Task: estimate the r2SCAN+rVV10//rev-vdW-DF2 result for the elementary step MoO2F2* → MoOF2* + O* on Si-covered Mo(110) with 10.7 preadsorbed Si atoms per nm² (1.12 nm² of surface per periodic cell) (remark: the same calculation in rev-vdW-DF2 missed its lab check on clean surfaces' barriers; the surface itself rearranges; an adsorbed state may be short-lived; the barrier may be too high, as the path starts above the reactants' lowest state).
Answer: activation energy from the adsorbed reactant 1.22 eV

Q: What does optB88-vdW//rev-vdW-DF2 give for the reaction Rh(MeCp)(chd)* → Rh(MeCp)* + chd* on Rh(111) precovered with 1.3 (MeCp) per nm² (1.57 nm² cell, chd: 1,3-cyclohexadiene) (remark: the same calculation in rev-vdW-DF2 missed its lab check on clean surfaces' barriers; the barrier may be too high, as the path starts above the reactants' lowest state; the saddle is mainly another motion than the bond's breaking)?
A: The activation energy from the adsorbed reactant is 1.38 eV and the transition-state energy relative to the gas-phase reactant is 0.25 eV.

Q: What does RPBE//rev-vdW-DF2 give for the surface reaction CH3CH(CH3)OH_ads → CH3CH(CH3)O_ads + H_ads on Ru(0001) with 4.9 × 10¹⁴ cm⁻² of preadsorbed C2H5 (1.02 nm² of surface per periodic cell) (remark: the layer has a lower arrangement that the search missed; the search may have missed a lower arrangement of the layer; the reactant is unbound in this method, so this means little)?
A: The activation energy from the adsorbed reactant is 0.75 eV.

Q: What does rev-vdW-DF2 give for the reaction CH2CHCHCH2* → CH2CHCHCH* + H* on Ir(100) (remark: this method missed its lab check)?
A: The activation energy from the adsorbed reactant is 0.37 eV and the transition-state energy relative to the gas-phase reactant is -2.68 eV.